monoclinic CuNiGe2O6 (space group C2/c) by r2SCAN+U -> second-order elastic constant C11 213 GPa, second-order elastic constant C12 85.2 GPa, second-order elastic constant C13 74.6 GPa, second-order elastic constant C22 185 GPa, second-order elastic constant C23 108 GPa, second-order elastic constant C33 268 GPa
monoclinic Ta2Rh4Zn3 (space group C2/m) by r²SCAN -> second-order elastic constant C11 321 GPa, second-order elastic constant C12 209 GPa, second-order elastic constant C13 143 GPa, second-order elastic constant C22 259 GPa, second-order elastic constant C23 157 GPa, second-order elastic constant C33 308 GPa